First-principles data

Calculations on Sb4GaPAs4 [R3m] (on the lattice of In4GaPAs4) with PET-MAD-S 1.6 (machine-learned potential) (remark: without LO-TO splitting) yield a highest optical phonon frequency at Γ of 219 1/cm.

Calculations on K2HgSiSe4 [I-42m] (ε_[001] = +2.4%, uniaxial) with r²SCAN yield an E(ε) − E(0) of 3.578 meV per atom and a uniaxial normal stress (compression negative) of 1.732 GPa.

With r²SCAN, we obtain for NiGeO3 [R3c] (remark: not the ground state) a magnetic moment per atom of 0.40 Bohr magnetons per atom.

Calculations on Hg4SSeTe2 [I-42m] with BEEF-vdW yield a ΔE_f of -0.04 eV/atom.

Calculations on PtNiRu2 [P4/mmm] with HSEsol yield a volume of 12.8 Å³/atom.

With PBEsol, we obtain for Ti3ReNi2 [P4/mmm] (-3% uniaxial strain along [100]) a theoretical E_gap of 0.00 eV.

Calculations on TiNb2C2 [Immm] with AM05 yield a DOS near E_F (about ±0.2 eV) of 0.473 states/eV per atom.

With PBE0+SOC, we obtain for In4AsPSb2 [I-4] a mixing energy relative to In2AsSb and In2PSb in the I-42d structure of 0.858 meV per atom.

Calculations on Ba4CoCuO6 [C2/m] with r²SCAN+rVV10 yield a volume of 17.2 Å³/atom.

With PET-OMat-S+D3(BJ) (machine-learned potential), we obtain for V2O5 [P-1] (-2% uniaxial strain along [100]) a lowest optical-branch frequency at the BZ center (negative for an imaginary mode) of 78.35 1/cm.

With r²SCAN, we obtain for HfThI8 [I-4m2] a CBM effective mass of 0.97 m0.

With optB88-vdW, we obtain for MgSn2Bi2 [Cmc21] a DOS near E_F (about ±0.2 eV) of 0.360 states/eV per atom.

Calculations on SmBi2O4Cl [P4/mmm] with PET-OMat-S (machine-learned potential) yield a lowest optical-branch frequency at the BZ center (negative for an imaginary mode) of 53.08 1/cm.

Calculations on Sr2MgAlIn2 [Cm] (ε_[010] = +2.25%, uniaxial) with r²SCAN yield a DOS near E_F (about ±0.2 eV) of 0.385 states/eV per atom, an E(ε) − E(0) of 3.168 meV per atom and a uniaxial normal stress (compression negative) of 1.478 GPa.

Calculations on RuPSe [P21/c] ((001)-plane biaxial strain: +2.25%) with PET-OMat-S (machine-learned potential) yield a lowest optical-branch frequency at the BZ center (negative for an imaginary mode) of 123.9 1/cm.

With Stillinger-Weber (force field), we obtain for Cd3Hg2S4Se [R3m] (remark: without LO-TO splitting) a highest optical phonon frequency at Γ of 371 1/cm.

Calculations on Sr2Zn2In2GaSn3 [C2] with PBEsol yield a volume of 25.3 Å³/atom.

Calculations on Pt3TeSSe4 [P3m1] ((0001)-plane biaxial strain: -1%) with HSEsol yield a theoretical E_gap of 0.00 eV.

Calculations on LuBiO2I2 [P4mm] with r²SCAN+rVV10 yield a ΔE_f of -2.16 eV/atom.

Calculations on Na3UO4 [I4/mmm] with PBEsol yield a lowest optical-branch frequency at the BZ center (negative for an imaginary mode) of -62.48 1/cm.

Calculations on Ti8Mo2CuNi [I4/mmm] with EAM (force field) yield a B_0 of 130 GPa.

With r²SCAN, we obtain for Zr2Co2NiIr [C2/m] a volume of 14.3 Å³/atom.

Calculations on GaInAsSb [Pmm2] with PET-OMAD-S (machine-learned potential) yield a shear modulus (VRH average) of 24.64 GPa, a Young's modulus (Voigt–Reuss–Hill average) of 63.46 GPa, a polycrystalline Poisson's ratio ν (Hill average) of 0.288, a H_V (empirical estimate) of 3.720 GPa, an aggregate compressional wave velocity V_P of 3.850 km s⁻¹ and a polycrystalline transverse sound velocity of 2.101 km s⁻¹.

Calculations on SnGeTe2 [Pm] with rVV10 yield a DOS near E_F (about ±0.4 eV) of 0.134 states/eV per atom, a frequency of the highest optical mode at Γ in the computed cell of 172.0 1/cm and a mixing energy relative to GeTe and SnTe in the P3m1 structure of 6.841 meV per atom.